PET-OMat-S (machine-learned potential) gives InAl₃Sb₃As (space group No. 1) an average volume per atom of 29.9 Å^3/atom. r2SCAN gives Ba₄AgIn (space group No. 123) an average volume per atom of 46.4 Å^3/atom. r2SCAN gives Pb4Ti2ZrSnO12 (space group Fmm2) an average volume per atom of 13.5 Å^3/atom. r2SCAN gives Nb₂AuC (space group No. 160) an average volume per atom of 15.0 Å^3/atom. PBEsol gives HfZrTi2Nb4Ge4 (space group Amm2) an average volume per atom of 17.3 Å^3/atom. r2SCAN gives SrMgGa₄ (space group No. 191) an average volume per atom of 21.3 Å^3/atom. r²SCAN+rVV10 gives Ta₂MoO₆ (space group No. 136) an average volume per atom of 11.5 Å^3/atom. r2SCAN predicts that HfCdGa₂ (space group No. 12) has an average volume per atom of 17.9 Å^3/atom. EAM (force field) gives Fe₅Pt₃Pd₂ (space group No. 123) an average volume per atom of 13.0 Å^3/atom. PET-OMat-S (machine-learned potential) predicts that SnSiTe₃ (space group No. 12) has an average volume per atom of 35.9 Å^3/atom. PET-OMAD-S (machine-learned potential) gives Ti₃TaW₄ (space group No. 35) an average volume per atom of 15.9 Å^3/atom. r2SCAN gives Tl₂MnSnBr₆ (space group No. 148) an average volume per atom of 33.2 Å^3/atom. HSE06 predicts that PtIrGeSi₃ (space group No. 8) has an average volume per atom of 15.9 Å^3/atom. r²SCAN+rVV10 gives Sc3InGaN5 (space group Imm2) an average volume per atom of 11.2 Å^3/atom. HSE06 gives Na₃LiH₄Se₄ (space group No. 3) an average volume per atom of 23.7 Å^3/atom. r2SCAN predicts that Zr₃Nb₃Au₂ (space group No. 155) has an average volume per atom of 19.2 Å^3/atom.